Calculated properties

| crystal | system | functional | remark | onset of the O K-edge absorption (where the cross-section reaches 0.25 Mb) [eV] | centroid of the O K-edge absorption (over 528 to 548 eV) [eV] | peak energy of the O K-edge absorption (1st of 2 peaks) [eV] | peak energy of the O K-edge absorption (2nd of 2 peaks) [eV] |
|---|---|---|---|---|---|---|---|
| a-InGaZnO4 (low density, 4.75 g/cc) | O atom (of a hydroxyl; neighbours In at 2.12 Å (which has 5 O), In at 2.40 Å (5 O); H at 0.979 Å; 0.98 Å from the defect) at interstitial H (charge +1; as a hydroxyl; nearest metals In at 2.6 Å, In at 2.6 Å, In at 3.0 Å, Ga at 3.0 Å and Zn at 3.3 Å), spectral broadening 1 eV, measured ZnO peak used as the energy calibration standard | r2SCAN with a full core hole | such values missed their lab check; a learned potential made the glass | 532.77 | 538.95 | 536.0 | 538.4 |